First-principles data

Q: What does a mean-field microkinetic model on rev-vdW-DF2 (worse than guessing on published processes) give for the thermal ALD process for TaSi₂ with TaCl₅ as the first precursor and SiH₂I₂ as the second reactant on Si-terminated TaSi₂(101̄2) (doses: 10 Pa for 2 s then 100 Pa for 10 s, with 5 s purges) (remark: this model missed its lab check; some by-products' volatility is assumed; self-limited growth; the amount may depend on the film's assumed reach)?
A: The net growth per cycle of silicon at a deposition temperature of 400 °C is 3.2 atoms/nm² and the net growth per cycle of tantalum at a deposition temperature of 400 °C is 1.6 atoms/nm².

Q: What does a mean-field microkinetic model on optB88-vdW//rev-vdW-DF2 (worse than guessing on published processes) give for thermal TiSi₂ ALD (first pulse: Ti(C₆H₆)₂, second pulse: Si₂H₆, substrate: Si-terminated TiSi₂(111), Strukturbericht C54) (doses: 10 Pa for 2 s then 100 Pa for 10 s, with 5 s purges) (remark: this model missed its lab check; the model has no sink for the precursor's carbon, so any that stays limits growth; saturation is unsure, as dense layers rebuild the surface; no growth of TiSi2, with solid SiC favoured; that may be false, as this functional puts deposition too far uphill; not yet steady)?
A: The net growth per cycle of silicon at a deposition temperature of 400 °C is 0.00 atoms/nm² and the net growth per cycle of titanium at a deposition temperature of 400 °C is 0.00 atoms/nm².